PBEsol gives Ca12Bi2PSb3O3 (Fmm2) an energy of mixing from Ca4BiSbO and Ca4PSbO in the I4mm structure of 5.780 meV/atom and a hole mass (harmonic mean over directions) of 0.240 m_e.